With WC, we obtain for the (110) surface plane of bcc Mo (20.1 Å thin film) (remark: doubtful: it includes the strain energy of another functional's geometry) a γ_surf of 3.20 J/m2. Measurements on Mo (Im-3m) find a mean surface energy of 1.96 J/m² (at melting point).

Calculations on the (100) surface plane of tetragonal Pd4S (P-421c) (5.1 Å thin film) with DFT-r2SCAN yield a γ_surf of 1.07 J/m2.

With BLYP, we obtain for the (100) surface plane of theta-Al2O3 (11.6 Å thin film) (remark: doubtful: it includes the strain energy of another functional's geometry) a γ_surf of 0.61 J/m2. As measured, Al2O3 (phase not stated) has a mean surface energy of 0.905 J/m² (polycrystal).

With DFT-PBEsol, we obtain for the (11-20) surface plane of trigonal ordered In0.25Ga0.5Al0.25Sb (P3m1) (6.6 Å thin film) a γ_surf of 0.48 J/m2.

Calculations on the (010) surface plane of monoclinic ordered Hf0.5Zr0.5O2 (P21/m) (7.2 Å thin film) with DFT-PBE yield a γ_surf of 0.91 J/m2.

Calculations on the (010) surface plane of orthorhombic In3Lu2N5 (Immm) (9.5 Å thin film) with PET-OMat-S+D3(BJ) (machine-learned potential) yield a γ_surf of 1.24 J/m2.

With DFT-PBEsol, we obtain for the (001) surface plane of orthorhombic Bi2Ca (Cmcm) (4.5 Å thin film) a γ_surf of 0.57 J/m2.

Calculations on the (010) surface of TiNiAl4 (Amm2) (3.9 Å film) with DFT (LDA) (remark: doubtful: it includes the strain energy of another functional's geometry) yield a γ_surf of 1.78 J/m2.

With PBE+D3, we obtain for the (10-10) surface plane of rhombohedral ordered Ga0.5Al0.5 (R-3m) (8.4 Å thin film) (remark: doubtful: it includes the strain energy of another functional's geometry) a γ_surf of 0.81 J/m2.

Calculations on the (110) surface of Ni (Fm-3m) (7.3 Å film) with DFT-PBE (remark: doubtful: it includes the strain energy of another functional's geometry) yield a γ_surf of 2.32 J/m2. As measured, Ni (Fm-3m) has a mean surface energy of 1.81 J/m² (at the melting point).

Calculations on the (0001) surface plane of hcp Ag (4.7 Å thin film) with DFT-PBEsol yield a γ_surf of 0.97 J/m2. When Ag (Fm-3m) is measured, the mean surface energy is 1.14 J/m² (crystal-vapor).

Calculations on the (110) surface plane of cubic Fe (Fm-3m) (7.2 Å thin film) with DFT-PBE (remark: doubtful: it includes the strain energy of another functional's geometry) yield a γ_surf of 3.17 J/m2. Experiment gives Fe (Im-3m) a mean surface energy of 2.17 J/m².

Calculations on the (10-10) surface plane of hexagonal PdTiGe (P-62m) (9.6 Å thin film) with PET-OMat-S (machine-learned potential) yield a γ_surf of 1.56 J/m2.

Calculations on the (001) surface plane of ullmannite-type PdSbTe (13.3 Å thin film) with DFT-PBE yield a γ_surf of 0.40 J/m2.

Calculations on the (010) surface plane of orthorhombic Sr3P4 (Fdd2) (4.3 Å thin film) with MACE-MPA-0 (machine-learned potential) yield a γ_surf of 0.61 J/m2.

With DFT-PBEsol, we obtain for the (110) surface plane of cubic Al2RhOs (Fm-3m) (16.9 Å thin film) a γ_surf of 2.60 J/m2.